Calculated properties

compound, theory, result
Sn knocked out of Si at +1.5% strain, VASP (LDA), E_d 12.4 eV; E_FP 6.86 eV; return barrier E_b 0.718 eV; relaxation volume of the pair -9.58 Å3
Tl knocked out of InAs at −1.5% strain, VASP (LDA), E_d 9.24 eV; return barrier E_b 0.580 eV; relaxation volume of the pair -17.6 Å3
ballistically displaced In in GaAs subjected to −2% strain, VASP (LDA), E_d 12.1 eV; E_FP 4.70 eV; return barrier E_b 0.477 eV; relaxation volume of the pair -8.56 Å3
ballistically displaced Sn in InSb subjected to +1.5% strain, VASP (LDA), E_d 6.52 eV; threshold electron energy for displacement 278 keV; return barrier E_b 0.617 eV; relaxation volume of the pair -15.7 Å3